1. A15 Cr₃Ir, Ir-site Zn, 1 in every 8 substituted: HSE06 near-Fermi-level density of states (DOS, window half-width ≈ 0.4 eV) 0.742 states/eV per atom
2. MgY₃Sc₃Se₈ (space group R3̄m), neutral Sc antisite on the Se site (5-fold site), simulation box of 30 atoms: HSEsol near-Fermi-level density of states (DOS, window half-width ≈ 0.4 eV) 0.362 states/eV per atom
3. Fe₇Co (space group P4/mmm), Fe-site Cr (site 1 of 4), 1 in every 28 substituted: PBEsol (remark: doubtful) near-Fermi-level density of states (DOS, window half-width ≈ 0.4 eV) 0.826 states/eV per atom, spin polarisation in the vicinity of the Fermi level 13.15 %, total spin moment per cell 67.54 μB, max. atomic spin moment ms 2.412 μB
4. Zr₃Rh₂PdAlIn₂ (space group Amm2): r2SCAN near-Fermi-level density of states (DOS, window half-width ≈ 0.4 eV) 0.469 states/eV per atom
5. Nb₅V₂CN₆ (space group P3m1), N-site P (site 2 of 6), with 5.56% phosphorus: mBEEF near-Fermi-level density of states (DOS, window half-width ≈ 0.4 eV) 0.313 states/eV per atom
6. rock-salt TaC (space group Fm-3m), Al substituting for Ta, 1 in 16: r2SCAN near-Fermi-level density of states (DOS, window half-width ≈ 0.4 eV) 0.311 states/eV per atom
7. ZrTiCSe (space group P6̄m2), neutral Zr self-interstitial, simulation box of 32 atoms: r2SCAN near-Fermi-level density of states (DOS, window half-width ≈ 0.4 eV) 0.400 states/eV per atom
8. Nb₂CN (space group P6̄m2): SOGGA near-Fermi-level density of states (DOS, window half-width ≈ 0.4 eV) 0.396 states/eV per atom
9. Zr₃PdZn₂ (space group P4/mmm), neutral Zr antisite on the Zn site, simulation box of 24 atoms: HSE06 near-Fermi-level density of states (DOS, window half-width ≈ 0.4 eV) 0.642 states/eV per atom
10. Ti₃WSi₈ (space group C222), Si-site Al (next to 9 Si, 4 Ti and 1 W), 1 in every 16 substituted: r2SCAN near-Fermi-level density of states (DOS, window half-width ≈ 0.4 eV) 0.297 states/eV per atom
11. CsCl-type TiRu, Ti-site La, with 6.25% lanthanum: r2SCAN-L near-Fermi-level density of states (DOS, window half-width ≈ 0.4 eV) 0.379 states/eV per atom
12. Ba₃FeNb₂O₉ (space group P3̄m1), Nb-site Hf, 1 in every 6 substituted: r2SCAN (remark: doubtful) near-Fermi-level density of states (DOS, window half-width ≈ 0.4 eV) 0.096 states/eV per atom
13. HfCoSi (space group Pnma): TASK near-Fermi-level density of states (DOS, window half-width ≈ 0.4 eV) 0.614 states/eV per atom
14. MnFeNi₁₄ (space group P4/mmm): r2SCAN near-Fermi-level density of states (DOS, window half-width ≈ 0.4 eV) 0.934 states/eV per atom, spin polarisation in the vicinity of the Fermi level -68.12 %, max. atomic spin moment ms 3.533 μB
15. Y₃GeC (space group Cmcm), (1 0 0) slab, 5.5 Å thick: mBEEF near-Fermi-level density of states (DOS, window half-width ≈ 0.4 eV) 0.615 states/eV per atom
16. Sc₆As₂Te₃Se (space group C2/m), neutral Se antisite on the As site, simulation box of 36 atoms: r2SCAN+SOC near-Fermi-level density of states (DOS, window half-width ≈ 0.4 eV) 0.519 states/eV per atom
17. Ti₅PdSb₂ (space group I4/mcm): r2SCAN+SOC near-Fermi-level density of states (DOS, window half-width ≈ 0.4 eV) 1.119 states/eV per atom
18. HfFe₄Ge₂ (space group P4₂/mnm): HSE06 near-Fermi-level density of states (DOS, window half-width ≈ 0.4 eV) 0.409 states/eV per atom, spin polarisation in the vicinity of the Fermi level -47.78 %, max. atomic spin moment ms 3.001 μB
19. NbAu₄ (space group I4/m): PBEsol (remark: doubtful: the average over energy may be far from the value at the Fermi level itself, and can even change the other way) near-Fermi-level density of states (DOS, window half-width ≈ 0.4 eV) 0.764 states/eV per atom
20. TaCo₂Al (space group Fm3̄m), Al-site Si, 1 in every 8 substituted: r2SCAN near-Fermi-level density of states (DOS, window half-width ≈ 0.4 eV) 0.180 states/eV per atom, spin polarisation in the vicinity of the Fermi level 98.68 %, total spin moment per cell 17 μB, max. atomic spin moment ms 1.213 μB
21. LaCoIn5 (space group P4/mmm), Y substituting for La, 1 in 4: r2SCAN near-Fermi-level density of states (DOS, window half-width ≈ 0.4 eV) 0.429 states/eV per atom
22. Ba3Ta2TiO9 (space group P-3m1), neutral Ti-on-Ta antisite, 45-atom cell: LDA near-Fermi-level density of states (DOS, window half-width ≈ 0.4 eV) 0.242 states/eV per atom
23. Sc4C2F (space group R-3m): SG4 near-Fermi-level density of states (DOS, window half-width ≈ 0.4 eV) 0.598 states/eV per atom
24. Sc₃Fe₈Ga (space group Cm): PBEsol (remark: doubtful: it relaxed to a cell whose proportions differ from the given one's by over 8%) near-Fermi-level density of states (DOS, window half-width ≈ 0.4 eV) 0.857 states/eV per atom, spin polarisation in the vicinity of the Fermi level -4.26 %, max. atomic spin moment ms 1.741 μB
25. Co₂AlSi₂ (space group P3̄m1), Al-site Ti, 1 in every 6 substituted: HSEsol near-Fermi-level density of states (DOS, window half-width ≈ 0.4 eV) 0.227 states/eV per atom
26. Nb₄W₂Mo₃ (space group P3̄m1), Nb-site Sc (14-fold site), 1 in every 16 substituted: optB88-vdW (remark: doubtful: the average over energy may be far from the value at the Fermi level itself, and can even change the other way) near-Fermi-level density of states (DOS, window half-width ≈ 0.4 eV) 0.668 states/eV per atom
27. Sc₂IrNi₂Pt (space group C2/m): PBEsol near-Fermi-level density of states (DOS, window half-width ≈ 0.4 eV) 0.878 states/eV per atom, Hill shear modulus 79.36 GPa, modulus of elasticity (Hill average) 209.1 GPa, maximum phonon frequency at Γ (simulation cell) 331.5 cm-1, ν (Hill average) 0.318, isotropic aggregate VP 5.181 km/s
28. La₂Ir₃CuAl₄ (space group C222): rev-vdW-DF2 near-Fermi-level density of states (DOS, window half-width ≈ 0.4 eV) 0.674 states/eV per atom
29. In₈N₅P₃ (space group Pm), In-site Ga (site 5 of 8), 1 in every 16 substituted: MS-B86bl near-Fermi-level density of states (DOS, window half-width ≈ 0.4 eV) 0.073 states/eV per atom
30. Ru2Pt5AgAl7 (space group Cm), Ge substituting for Al (site 4 of 7), 1 in 21: OFR2 (remark: doubtful: the cells may differ in a second way, such as a distortion that only some of them made, so their differences needn't come from the stated change) near-Fermi-level density of states (DOS, window half-width ≈ 0.4 eV) 0.600 states/eV per atom
31. Hf₃Ge₂ (space group P4/mbm), Hf-site Ta (6-fold site), 1 in every 18 substituted: PBEsol near-Fermi-level density of states (DOS, window half-width ≈ 0.4 eV) 0.630 states/eV per atom
32. Mg4IrPdGe2 (space group P-6m2), neutral Pd vacancy, 32-atom cell: HSE06 near-Fermi-level density of states (DOS, window half-width ≈ 0.4 eV) 0.189 states/eV per atom